Calculations on a Si dangling bond (backed by two O and one Si) near the interface of SiO2 on Si(110) (1.4 Å into the amorphous SiO2 from interface 1, total charge +1, reaction: Si-H + H in a bond of the channel → bare Si + H2) with r²SCAN (remark: one path at one site in one model; only H's modes are counted; the same calculation in HSE06 missed its lab check) yield a zero-point vibrational energy (ZPVE) correction to the forward barrier height, with H of -0.133 eV, a zero-point energy correction to the forward activation energy, with deuterium of -0.094 eV, a ZPE(transition state) − ZPE(final state) for hydrogen of -0.091 eV, a ZPVE correction to the reverse reaction barrier with D of -0.064 eV, a zero-point energy correction to the reaction energy, with hydrogen of -0.043 eV and a zero-point energy contribution to ΔE of reaction, with deuterium of -0.030 eV.
With r²SCAN, we obtain for missing O atom near the interface of amorphous Al2O3 with amorphous InGa3Zn2O8 (0.7 Å into the amorphous Al2O3 from interface 1, total charge +2, reaction: H in the O vacancy + H on a nearby anion → the vacancy + H2) (remark: one path at one site in one model; only H's modes are counted; not checked against measurements) a zero-point vibrational energy (ZPVE) correction to the forward barrier height, with H of -0.156 eV, a zero-point energy correction to the forward activation energy, with deuterium of -0.111 eV, a ZPE(transition state) − ZPE(final state) for hydrogen of -0.067 eV, a ZPVE correction to the reverse reaction barrier with D of -0.047 eV, a zero-point energy correction to the reaction energy, with hydrogen of -0.089 eV and a zero-point energy contribution to ΔE of reaction, with deuterium of -0.063 eV.